Simulation summary

formula & space group & case & functional & remark & result \\
\hline
ordered AlP$_{0.5}$As$_{0.5}$ & P3m1 & +1.5% biaxial strain in the (0001) plane, other dimensions held & DFT-PBEsol & - & strain energy E$_s$ 5.610 meV per atom; mean biaxial stress (tension positive) 2.746 GPa \\
MoTe$_4$Ti & P-6m2 & +2% uniaxial strain along [1-100] & rev-vdW-DF2 & - & average DOS within approximately ±0.2 eV of the Fermi level 0.334 states/eV per atom; strain energy E$_s$ 2.477 meV per atom; applied uniaxial stress (σ > 0 for tension) 1.617 GPa \\
ordered In$_{0.5}$Ga$_{0.5}$N & Pna2$_1$ & - & MACE-MPA-0 (machine-learned potential) & - & formation energy from the elements -0.24 eV atom⁻¹ \\
AuH$_4$Sc & Cmmm & - & SevenNet-0 (machine-learned potential) & doubtful: it includes the strain energy of another functional's geometry & formation energy from the elements -0.09 eV atom⁻¹ \\